First-principles data

| Formula | Space group | Case | Theory | Remark | Fermi level above E_V at which the stable charge state changes between +1 and -1, for a hydrostatic volume change of -1.5% [eV] | Fermi level above E_V at which the stable charge state changes between +1 and -1, for a hydrostatic volume change of +1.5% [eV] | CTL (+1/-1) referenced to the valence band edge, -2% in-plane biaxial strain on (001) [eV] | CTL (+1/-1) referenced to the valence band edge, +2% in-plane biaxial strain on (001) [eV] | CTL (+1/-1) referenced to the valence band edge at -1% strain, uniaxial loading along [100] [eV] | CTL (+1/-1) referenced to the valence band edge at +1% strain, uniaxial loading along [100] [eV] |
|---|---|---|---|---|---|---|---|---|---|---|
| monoclinic ZrO2 | P21/c | Sb_Zr center, lowest formation energy configuration for each q | HSE | not checked against measurements | 3.313 | 3.132 | 3.550 | 2.944 | 3.277 | 3.148 |